Simulation summary

LaO2 in Amm2, #38, (010) facet, 7.4 Å film / r2SCAN+D4 / IP: 4.1 eV
In2Al3As5 in Cm, #8, (010) facet, 8.3 Å film / mBEEF / IP: 5.6 eV
CaTiO3 in R-3, #148, (10-11) facet, 13.1 Å film / r²SCAN / IP: 5.3 eV
CaHI in P4/nmm, #129, freestanding sheet, 1 layer / LDA / IP: 6.7 eV
In3NAsSb in Cm, (010) surface, 4.1 Å film / GGA-PBEsol / IP: 5.1 eV
Sr2PbO4-type Cd2SnO4, (110) facet, 9.7 Å film / vdW-DF-cx / IP: 5.2 eV
Bi3SbS6 in Cmc21, (100) surface, 10.9 Å film / GGA-PBEsol (remark: doubtful: the cells may differ in a second way, such as a distortion that only some of them made, so their differences needn't come from the stated change) / IP: 5.2 eV
MgCdZnTe3 in Imm2, #44, (010) facet, 4.5 Å film / mTASK / IP: 5.8 eV
CsI4 in P21/c, #14, (001) facet, 5.1 Å film / GGA-PBEsol / IP: 5.7 eV
LaBiO2Te in I4mm, (100) surface, 6.1 Å film / GGA-PBEsol / IP: 4.5 eV
In2SeS, freestanding sheet / EV93 / IP: 5.8 eV
NaHS in R3m, (11-20) surface, 15.5 Å film / GGA-PBEsol / IP: 5.4 eV